Calculated properties

Crystal  Symmetry  Functional  Bulk modulus K [GPa]
Mg3Ru  Pm-3m  r2SCAN meta-GGA  70
TbRhBi  P6₃mc  r2SCAN meta-GGA  96